Q: What does r2SCAN+rVV10 give for the etch step (*Si)SiF3 + H2O(g) → *SiH + SiF3(OH)(g) (H2O breaking the last Si-Si back bond; once the site has reacted with 2 HF) on Si(110):H (1 H per top Si) (simulation box with 1.25 nm² in-plane area) (remark: this method missed its lab check on barriers; may include the relief of strain in an etched pit)?
A: The reverse barrier (from the adsorbed products) is 3.45 eV.

Q: What does ωB97M-V//r2SCAN+rVV10 give for the reaction O-Zr(C5H5)(NMe2)2* + H → O-Zr(C5H5)(NMe2)* + HNMe2 (ligand's removal by a hydrogen atom; following O-H* + ZrCp(NMe2)3 → O-Zr(C5H5)(NMe2)2* + HNMe2; the grafted Zr is bonded to one O of the surface) on SiO₂(101) surface (α-cristobalite) bearing 4.9 OH/nm² as single silanols (slab model with a 1.63 nm² lateral cell) (remark: not checked against measurements; other bonds change too)?
A: The reverse barrier (from the adsorbed products) is 1.90 eV and the overall barrier (largest rise from any state to a later one, desorption included) is 1.25 eV.

Q: What does ωB97M-V//r2SCAN+rVV10 give for the etch step *HfF4 + HF(g) → *HfF4-F + H (on 1 O) (HF splitting its H-F bond) on amorphous HfO2 with 6.7 F per nm² (at a site where one Hf atom starts bonded to O at 1.96, O at 2.03, O at 2.03, F at 2.16, F at 2.18, F at 2.25, F at 2.43 Å, 1.19 nm² cell) (remark: not checked against measurements; a barrierless path may exist; a higher saddle may lie on the way; one patch of a glass that a learned potential made; one site of one small amorphous model; other bonds change too; the product isn't quite the equation's; the saddle covers only a later part of the step; the saddle covers only part of the step; the surface is metastable, as it has a lower form)?
A: The reverse barrier is 0.19 eV.

Q: What does LC-ωPBE give for a Si dangling bond (backed by two Si and one Ge, a centre of the Pb family) near the interface of SiO₂/Si₀.₇₅Ge₀.₂₅(001) strained to Si (0.9 Å into the Si0.75Ge0.25 from interface 1, total charge 0, reaction: Si• + NH3 → Si-NH2 + H) (remark: one path at one site in one model; the bonds that change differ from those named; the released atom ends up bonded, not free; may include a change elsewhere in the stack; the products have a lower arrangement; not checked against measurements)?
A: The reverse barrier is 0.81 eV.